Calculated properties

At the r2SCAN meta-GGA level, AlN: AlN with 1 C, 1 Sc and 3 H added, and 1 Al removed, structure ff4498 shows an energy difference ΔE with respect to the starting configuration of -3.95 eV.
According to PBEsol, Si: silicon with 1 Cu, 1 Si and 2 H added, in charge state +1, structure 9c94a3 has an energy difference ΔE with respect to the starting configuration of -1.42 eV.
According to PBEsol, GaN: GaN with 1 F, 1 Mg and 2 H added, and 1 Ga and 1 N removed, in charge state +1, structure 65cd3a has an energy difference ΔE with respect to the starting configuration of -0.10 eV.
At the PBEsol level, SiO2: α-quartz with 1 Al and 1 H added, and 2 O and 1 Si removed, in charge state +2, structure 5cc3d0 shows an energy difference ΔE with respect to the starting configuration of -1.00 eV.
At the r2SCAN meta-GGA level, MoS2: monolayer MoS2 with 2 O and 1 H added, and 1 Mo removed, structure 7f23a3 shows an energy difference ΔE with respect to the starting configuration of 0.13 eV.
At the PBEsol level, BN: monolayer hexagonal BN with 2 C and 1 Si added, and 1 B and 1 N removed, structure ea4d3d shows an energy difference ΔE with respect to the starting configuration of -0.94 eV.
At the PBEsol level, MoSe2: monolayer MoSe2 with 3 H added and 2 Se removed, structure 9f8c53 shows an energy difference ΔE with respect to the starting configuration of -2.60 eV.
According to r2SCAN meta-GGA, SiC: 4H-SiC with 4 C added and 1 Si removed, in charge state −2, structure 91eb3c has an energy difference ΔE with respect to the starting configuration of -9.33 eV.
At the PBEsol level, Cu: the Cu(111) surface with 3 O and 3 H added, structure d43ec9 shows an energy difference ΔE with respect to the starting configuration of -3.82 eV.
According to r2SCAN meta-GGA, Ru: the Ru(0001) surface with 1 B and 2 C added, structure 958944 has an energy difference ΔE with respect to the starting configuration of -0.30 eV.
According to r2SCAN meta-GGA, HfO2: polar orthorhombic HfO2 with 1 N, 1 Y and 1 H added, and 1 Hf and 1 O removed, in charge state −1, structure e94ee3 has an energy difference ΔE with respect to the starting configuration of -0.90 eV.